DFT results

Calculations on Mn$_{\mathrm{B}}^{×}$ (next to 2 B, 2 Co, 4 Fe and 2 Mn) in orthorhombic MnFe$_6$CoB$_4$ [Cmm2, No. 35] (36-atom supercell, elemental reference states) with PBEsol (remark: doubtful) yield a formation energy of 2.55 eV.

Calculations on v$_{\mathrm{Hf}}^{×}$ in orthorhombic ScHfPt$_4$Si$_2$ [Amm2, No. 38] (32-atom supercell, elemental reference states) with MACE-MPA-0 (machine-learned potential) yield a formation energy of 3.47 eV.

Calculations on H$_{\mathrm{i}}^{×}$ in orthorhombic Hf$_4$BN$_2$ [Cmcm, No. 63] (42-atom supercell, elemental reference states) with r²SCAN yield a formation energy of -0.70 eV.

With PBEsol, we obtain for In$_{\mathrm{Ga}}^{×}$ (next to 1 P and 3 Sb) in trigonal In$_2$Ga$_2$PSb$_3$ [P3m1, No. 156] (32-atom supercell, elemental reference states) a formation energy of 0.26 eV.

Calculations on v$_{\mathrm{Zn}}^{×}$ (6-fold site) in monoclinic Sr$_3$Zn$_8$Ga$_3$ [C2/m, No. 12] (28-atom supercell, elemental reference states) with r²SCAN yield a formation energy of 0.61 eV.

Calculations on Zr$_{\mathrm{Ta}}^{×}$ (site 1 of 3) in trigonal ZrTaC$_2$ [P3m1, No. 156] (36-atom supercell, elemental reference states) with r²SCAN+SOC yield a formation energy of -0.71 eV.

Calculations on a neutral N interstitial in Zr4TiC5 [R-3m] (30-atom cell, from the pure elements) with PBEsol yield a formation energy of 1.69 eV.

With r²SCAN-L, we obtain for a neutral Cu vacancy in ZrNiCuZn [F-43m] (32-atom cell, from the pure elements) (remark: doubtful: it includes the strain energy of another functional's geometry) a formation energy of 0.16 eV.

With PET-OMat-S (machine-learned potential), we obtain for v$_{\mathrm{Sb}}^{×}$ (site 2 of 4) in monoclinic In$_2$Al$_5$P$_3$Sb$_4$ [Cm, No. 8] (42-atom supercell, elemental reference states) a formation energy of 2.96 eV.

With LDA, we obtain for In$_{\mathrm{Al}}^{×}$ (site 1 of 2) in tetragonal Y$_2$In$_3$Al$_3$N$_8$ [P-4, No. 81] (32-atom supercell, elemental reference states) (remark: doubtful: it includes the strain energy of another functional's geometry) a formation energy of 3.02 eV.

With mBEEF, we obtain for Fe$_{\mathrm{Nb}}^{×}$ in cubic TiNbFe$_4$ [F-43m, No. 216] (24-atom supercell, elemental reference states) (remark: doubtful: it includes the strain energy of another functional's geometry) a formation energy of 0.23 eV.

With HSE06, we obtain for a neutral Co-on-Pd antisite (next to 4 Fe, 6 Ni and 2 Pd) in Fe3CoPd2Ni6 [Pm] (24-atom cell, from the pure elements) (remark: doubtful: it includes the strain energy of another functional's geometry) a formation energy of -0.25 eV.

With HSE06, we obtain for v$_{\mathrm{P}}^{×}$ (site 2 of 3) in monoclinic Al$_8$P$_3$As$_4$Sb [Pm, No. 6] (64-atom supercell, elemental reference states) (remark: doubtful: it includes the strain energy of another functional's geometry) a formation energy of 4.32 eV.

Calculations on a neutral Al-on-Y antisite in LaYZnAl [F-43m] (32-atom cell, from the pure elements) with PBEsol yield a formation energy of 0.70 eV.

Calculations on v$_{\mathrm{O}}^{×}$ (site 3 of 8) in monoclinic Sr$_3$CaSn$_4$O$_{12}$ [Pm, No. 6] (40-atom supercell, elemental reference states) with SevenNet-0+D3(BJ) (machine-learned potential) yield a formation energy of 4.64 eV.

Calculations on a neutral Se(W) center in WVS3Se [Imm2] (vs. pure elements, 24 atoms/cell) with rVV10 yield a formation energy of 5.65 eV.

Calculations on v$_{\mathrm{N}}^{×}$ (site 7 of 8) in trigonal In$_3$GaAl$_4$N$_8$ [P3m1, No. 156] (48-atom supercell, elemental reference states) with LDA (remark: doubtful: it includes the strain energy of another functional's geometry) yield a formation energy of 2.10 eV.

With PBEsol, we obtain for Sn$_{\mathrm{Nb}}^{×}$ (14-fold site) in tetragonal Nb$_4$Sn$_3$ [I4/mmm, No. 139] (35-atom cell, Nb-rich growth conditions) a formation energy of 2.10 eV.

With HSE06, we obtain for I$_{\mathrm{i}}^{×}$ in triclinic Y$_6$RuI$_{10}$ [P-1, No. 2] (34-atom supercell, elemental reference states) (remark: doubtful: the cells may be in different spin or electronic states, so their differences needn't come from the stated change) a formation energy of -0.62 eV.

Calculations on v$_{\mathrm{As}}^{×}$ in tetragonal SrCr$_2$As$_2$ [I4/mmm, No. 139] (25-atom supercell, elemental reference states) with r²SCAN (remark: not the ground state; doubtful: it includes the strain energy of another functional's geometry) yield a formation energy of 3.91 eV.

With LDA, we obtain for a neutral Hf vacancy (7-fold site) in Hf2Te3 [R-3] (30-atom cell, Te-rich) (remark: doubtful: it includes the strain energy of another functional's geometry) a formation energy of -0.30 eV.

With HSE06, we obtain for Cu$_{\mathrm{i}}^{×}$ in trigonal AuAgF$_6$ [P312, No. 149] (24-atom supercell, elemental reference states) (remark: doubtful: it includes the strain energy of another functional's geometry) a formation energy of -2.98 eV.

Calculations on Si$_{\mathrm{Ge}}^{×}$ (site 1 of 3) in orthorhombic Ge$_3$Si$_6$C [Imm2, No. 44] (50-atom supercell, elemental reference states) with HSE06 (remark: doubtful: it includes the strain energy of another functional's geometry) yield a formation energy of -0.12 eV.

With PBEsol, we obtain for a neutral In vacancy (site 2 of 2) in InGaAl2N4 [P3m1] (48-atom cell, from the pure elements) a formation energy of 5.64 eV.

With HSE06, we obtain for Ru$_{\mathrm{Al}}^{×}$ (site 1 of 2) in rhombohedral Ba$_2$RuAlO$_6$ [R-3m, No. 166] (40-atom supercell, elemental reference states) (remark: not the ground state; doubtful: it includes the strain energy of another functional's geometry) a formation energy of 4.93 eV.

With HSE06, we obtain for Ga$_{\mathrm{Zr}}^{×}$ (9-fold site) in monoclinic Zr$_2$Cu$_2$Ga$_3$ [P2$_1$/m, No. 11] (28-atom supercell, elemental reference states) (remark: doubtful: it includes the strain energy of another functional's geometry) a formation energy of 3.13 eV.

Calculations on H$_{\mathrm{i}}^{×}$ in rhombohedral KNa$_2$Ag$_3$P$_2$ [R-3m, No. 166] (32-atom supercell, elemental reference states) with vdW-DF3-opt2 (remark: doubtful: it includes the strain energy of another functional's geometry) yield a formation energy of 0.82 eV.

Calculations on v$_{\mathrm{W}}^{×}$ (next to 3 Ag and 9 Al) in trigonal W$_2$AgCuAl$_8$ [P312, No. 149] (36-atom supercell, elemental reference states) with PBEsol yield a formation energy of 0.35 eV.

With BLYP, we obtain for v$_{\mathrm{Ag}}^{×}$ in monoclinic YAgSnTe$_3$ [P2$_1$/m, No. 11] (24-atom supercell, elemental reference states) (remark: doubtful: it includes the strain energy of another functional's geometry) a formation energy of 0.33 eV.

Calculations on a neutral Y vacancy in Y2CS [R-3m] (28-atom cell, from the pure elements) with r²SCAN+rVV10 yield a formation energy of 7.70 eV.

With r²SCAN, we obtain for v$_{\mathrm{Pt}}^{×}$ (site 2 of 4) in triclinic Pt$_2$Cu [P-1, No. 2] (36-atom cell, Pt-rich growth conditions) a formation energy of 1.31 eV.

Calculations on N$_{\mathrm{i}}^{×}$ in tetragonal CaAg$_2$Ga$_2$ [P4/nmm, No. 129] (30-atom supercell, elemental reference states) with r²SCAN+SOC (remark: doubtful: it includes the strain energy of another functional's geometry) yield a formation energy of 0.36 eV.